When monoclinic Bi2Ca2O7 (C2/m) is calculated with r2SCAN+D3(BJ), the theoretical band gap is 1.5 eV.